First-principles data

[r2SCAN ΔSCF] amorphous In-Ga-Zn-O (In:Ga:Zn = 1:2:1), Zn atom (with a share of the trapped electrons; neighbours O at 1.94, 1.97 and 2.00 Å; nearest metal Ga at 2.51 Å; 1.54 Å from the defect) at an O vacancy (charge 0; the missing O was bonded to 2 In and 1 Ga; nearest metals Zn at 1.5 Å, Ga at 1.8 Å, In at 2.2 Å, In at 2.4 Å and In at 3.7 Å) (remark: not checked against measurements; a learned potential made the glass): Zn 2p binding energy relative to the average for zinc in the defect-free film = 0.28 eV
[HSE06 hybrid DFT] freestanding 1T-ZrSe2 monolayer with one N adatom (remark: the same atoms are lower as another defect; such sites, shapes and spins missed their lab check): N_↑ − N_↓ (q = +1) = 0.0 μ_B, shortest N–Se bond length, charge state +1 = 1.90 angstrom, N atom height h relative to the outer atomic plane of the sheet at charge +1 = 0.34 angstrom, Bader charge of N for the defect in charge state +1 = -1.12 e, N_↑ − N_↓ (q = 0) = 1 μ_B, shortest N–Se bond length, charge state 0 = 1.81 angstrom